Simulation summary

1. trigonal PtNiAl3 [#156]: PET-OMat-S (machine-learned potential) shear modulus (Hill average) 76.20 GPa, Young's modulus (Hill average) 193.4 GPa, elastic constant C11 228.3 GPa, elastic constant C12 97.01 GPa, elastic constant C13 80.74 GPa, elastic constant C33 287.9 GPa
2. orthorhombic GaCo6Fe5 [#71]: MACE-MPA-0 (machine-learned potential) shear modulus (Hill average) 106.0 GPa, Young's modulus (Hill average) 271.2 GPa, Poisson's ratio (Hill average) 0.279, longitudinal speed of sound in a polycrystal 6.463 km/s, transverse speed of sound in a polycrystal 3.576 km/s, elastic Debye temperature 522.0 K
3. orthorhombic CuPd3Co4 [#71]: EAM (force field) shear modulus (Hill average) 54.72 GPa, Young's modulus (Hill average) 148.3 GPa, Poisson's ratio (Hill average) 0.355, longitudinal speed of sound in a polycrystal 4.922 km/s, transverse speed of sound in a polycrystal 2.334 km/s, elastic Debye temperature 334.4 K
4. monoclinic Cd4S3Te [#12]: PET-OMat-S (machine-learned potential) shear modulus (Hill average) 25.62 GPa, Young's modulus (Hill average) 66.67 GPa, Poisson's ratio (Hill average) 0.301, longitudinal speed of sound in a polycrystal 3.845 km/s, transverse speed of sound in a polycrystal 2.052 km/s, elastic Debye temperature 240.1 K